Calculated properties

| compound | symmetry | functional | remark | formation energy from the elements [eV/atom] |
|---|---|---|---|---|
| HfZrGe2O8 | I-4m2 | DFT (r2SCAN) | doubtful: it includes the strain energy of another functional's geometry | -2.83 |